Compound, Symmetry, System, Theory, Remark, Result
amorphous indium gallium zinc oxide with an atomic ratio of In:Ga:Zn = 3:1:2, -, "O atom (bonded to 4 In; 2.81 Å from the defect) at an O vacancy (charge +2; the missing O was bonded to 3 In and 1 Zn; nearest metals In at 2.4 Å, In at 2.5 Å, In at 2.6 Å, Zn at 2.8 Å and In at 3.5 Å)", r²SCAN, such values missed their lab check; a learned potential made the glass, ¹⁷O QCC (C_Q) 2.93 MHz; ηQ 0.52
reaction ScH2(g) + e⁻ → ScH⁺(g) + H⁻(g) + e⁻, -, -, CCSD(T)//ωB97X-D3(BJ), not checked against measurements, minimum energy thermochemically required for the reaction at 0 K 8.42 eV
α-cristobalite SiO2(101) slab with single (Q3) silanols at a coverage of 4.9 nm⁻², -, "C atom (in C6H17HfN2; bonded to 2 H, N and C; one of 2 alike) of the adsorbed product of the step O-Hf(NEtMe)3* + H2 → O-HfH(NEtMe)2* + HNEtMe (earlier: Hf(NEtMe)4 binds at O-H and loses NEtMe as HNEtMe), coverage 0.61 per nm²", PBEsol ΔSCF on r2SCAN+rVV10 geometries, not checked against measurements; the product may have lower forms, "C 1s CLS relative to C bonded to 2 H, one N and one C in an isolated Hf(NEtMe)4 molecule -0.23 eV"
orthorhombic Rh2Si, #62, "(101) surface plane, outer planes as cut: Rh/Rh/Rh/Si at depths of 0.0/0.2/0.4/0.7 Å, number 1 by rising energy of 2 such terminations, which differ deeper down, axes: 5.5 × 3.9 × 7.4 Å", optB88-vdW//rev-vdW-DF2, not checked against measurements, surface energy σ (at mid-range chemical potentials) 2.5 J m⁻²
monoclinic P21/c ZrO2 co-doped with Y (6.25%) and Ta (6.25%) on the cation sublattice, -, "stress-free, one quasi-random Zr28Y2Ta2O64 cell", r2SCAN+rVV10, not checked against measurements, shortest cell edge in the pseudocubic setting 5.133 Å; second-longest pseudocubic lattice parameter 5.239 Å; length of the longest pseudocubic cell edge 5.289 Å
amorphous Al2O3 with 7.2 OH/nm², -, "reaction [C4H9O3P]H* + MoOCl4 → [C4H9O3P]MoOCl3* + HCl at a full inhibitor layer of butylphosphonic acid (bound by BuPO3H2 + OH* → PC4H10O3* + H2O; 5.4 per nm²), less one molecule per cell,, 1.11 nm² cell", optB88-vdW//r2SCAN+rVV10, not checked against measurements; a chelated product may be lower; one patch of a glass that a learned potential made; the reference layer relaxed to a lower form; the slab has a lower form, "reaction energy from the separated reactants to the adsorbed products -0.72 eV; overall reaction energy, separated reactants to separated products -0.53 eV"
antifluorite Rh2As, -, r2SCAN structure, LAK + Boltzmann transport with a constant mean free path, the same calculation in r2SCAN missed its lab check, apparent carrier concentration from the magnitude of the mean Hall coefficient at 295 K 2.26 ×10²² cm⁻³; μH(295 K) per nm of mean free path 2.67 cm²/(V s)
N/rutile-TiO2(110) (clean surface), -, "coverage 0.87 per nm², reacted: NO (with O from the surface, on Ti)", HSE06-D3//r2SCAN+rVV10, not checked against measurements; depends on the slab's thickness; other products may be lower, reactive adsorption energy relative to the gas-phase molecule (negative = exothermic) -1.08 eV
complex of one oxygen vacancy and 2 fluorine atoms near the a-HfO2/a-InGaZn4O7 interface, -, 0.6 Å into the amorphous InGaZn4O7 from interface 1, HISS, one site in one model; a nearby site is lower; a lower state of another sort isn't counted; includes a wider rearrangement of the stack; a lower structure may be missing; not checked against measurements, "total energy gain from adding 2 free F atoms, with the Fermi level at the top of the valence band of amorphous InGaZn4O7 3.28 eV; energy required to remove 2 F as free atoms, with EF at the mid-gap of amorphous InGaZn4O7 6.68 eV; binding energy against dissociation into 2 free F atoms (positive = bound), at EF = EC of amorphous InGaZn4O7 10.07 eV"
an O vacancy holding two H in amorphous In-Ga-Zn oxide (In:Ga:Zn = 4:2:3), -, -, HISS, a learned potential made the glass; not checked against measurements, "σ of ε(+2/0) over sites 0.25 eV; standard deviation of the (+2/0) charge transition level over sites, after any downhill hop in each charge state 0.31 eV"
the reaction C2H2* → 2 CH* on Rh(111) precovered with 11.9 O per nm², -, 1.01 nm² cell, r2SCAN+rVV10//rev-vdW-DF2, "the same calculation in rev-vdW-DF2 missed its lab check on clean surfaces' barriers; the layer rearranges into a higher form than its reference, and a lower one may exist; the slab's lower magnetic state isn't used", transition-state energy relative to the adsorbed reactant 1.45 eV; activation energy of the reverse reaction from the separately adsorbed products 1.30 eV
uncharged aqueous species [Cu(SO3)(H2O)3], -, "square pyramidal, doublet, ligand bound by 2 O; ligand, in any protonation state: sulfite", B3LYP-D4/C-PCM with no outer waters, -, O–H bond length of the H with the most positive partial charge 0.972 Å; vibrational ZPE 221.3 kJ mol⁻¹; copper coordination number (CN) 5